DFT results

According to r2SCAN+rVV10, a FeTaTi2(1 1 0) slab (P4/mmm, No. 123) (6.3 Å thick film) has a calculated band gap of 0.00 eV.
According to HISS, an AsCdNa(1 1 0) slab (F-43m, No. 216) (13.8 Å thick film) has a calculated band gap of 0.89 eV.
Measurements on bulk LaNiO3 (phase not stated) find a band gap of 0 eV (metallic, no gap). According to HSE06, the (010) surface of LaNiO3 (C2/c) (10.9 Å film) has a calculated band gap of 0.00 eV.
At the HSE06 level, Ta4AlSi (I422) shows a calculated band gap of 0.00 eV.
At the HSE03 level, a LiO2RbZn(1 1 0) slab (C2/m, No. 12) (12.7 Å thick film) shows a calculated band gap of 2.69 eV.
At the PBEsol level, ordered Ta0.2Nb0.8 (I4/m, No. 87) shows a calculated band gap of 0.00 eV.
At the HSE06 level, a BKS2(10-11) slab (R-3c, No. 167) (10.7 Å thick film) shows a calculated band gap of 3.53 eV.
According to HSE06, CeGa3Ir (Fmm2, No. 42) has a calculated band gap of 0.00 eV.
According to PBE0-1/3, GeS3Zn (R-3, No. 148) has a calculated band gap of 3.20 eV.
According to HSE06, a RbSb2TlZn2(11-20) slab (P-3m1, No. 164) (9.0 Å thick film) has a calculated band gap of 1.11 eV.
At the HSE06@PBE level, an ordered Hg0.5Mg0.5Te(11-20) slab (R3m, No. 160) (4.6 Å thick film) shows a calculated band gap of 2.64 eV.
At the AM05 level, Ag2Ga2TeSe3 (Fmm2) shows a calculated band gap of 0.00 eV.
According to PBEsol, an orthorhombic BaS3V(1 1 0) slab (23.0 Å thick film) has a calculated band gap of 0.00 eV.
According to r2SCANh, Cd2SnS4 (I-42m) has a calculated band gap of 2.73 eV.
At the HSE06 level, a CoGaPtTi(1 0 0) slab (I-4m2, No. 119) (5.8 Å thick film) shows a calculated band gap of 0.00 eV.
According to DD-PBE0, K2HfF6 (P-62m) has a calculated band gap of 12.15 eV.